Computed values

compound, system, functional, Hirshfeld spin population on the acetylacetonato ligand
gaseous SnMe3(acac)⁻, "doublet, anion of: (acetylacetonato)trimethyltin", ωB97X-D3(BJ), 0.97